According to a mean-field microkinetic model on rev-vdW-DF2 (worse than guessing on published processes), thermal atomic layer deposition of Mo on Mo(110) from Mo(CH₂CHCHCH₂)₃ and H₂O, with Mo(CH₂CHCHCH₂)₃ dosed first (doses: 10 Pa for 2 s then 100 Pa for 10 s, with 5 s purges) (remark: this model missed its lab check; the precursor already loosens a ligand as it lands; the model has no sink for the precursor's carbon, so any that stays limits growth; saturation is unsure, as dense layers rebuild the surface; no growth of Mo, with solid C favoured; that may be false, as this functional puts deposition too far uphill) has a net growth per cycle (GPC) of Mo at 300 °C of 0.0071 atoms/nm².
According to a mean-field microkinetic model on optB88-vdW//rev-vdW-DF2 (worse than guessing on published processes), thermal ALD of MoSi2 on Si-terminated tetragonal MoSi2(112) from MoF5, then SiH4 (doses: 10 Pa for 2 s then 100 Pa for 10 s, with 5 s purges) (remark: this model missed its lab check; growth from the precursor alone may be false; saturation is unsure, as dense layers rebuild the surface; self-limited growth; the amount may depend on the film's assumed reach; growth that counts as self-limited may still rise with the dose) has a net growth per cycle (GPC) of Mo at 400 °C of 8.3 atoms/nm² and a net growth per cycle (GPC) of Si at 400 °C of 17 atoms/nm².
According to a mean-field microkinetic model on optB88-vdW//rev-vdW-DF2 (worse than guessing on published processes), thermal ALD, film: Mo₃Si, starting surface: Mo₃Si(110), Si-terminated, pulse sequence: MoCl₅, SiH₃N(CH₃)₂ (doses: 10 Pa for 2 s then 100 Pa for 10 s, with 5 s purges) (remark: this model missed its lab check; some by-products' volatility is assumed; saturation is unsure, as dense layers rebuild the surface; self-limited growth, off the film's composition, with solid C favoured; the amount may depend on the film's assumed reach) has a net growth per cycle (GPC) of Mo at 300 °C of 1.4 atoms/nm², a net growth per cycle (GPC) of Si at 300 °C of 2.8 atoms/nm², a net growth per cycle (GPC) of Mo at 400 °C of 2.4 atoms/nm² and a net growth per cycle (GPC) of Si at 400 °C of 4.8 atoms/nm².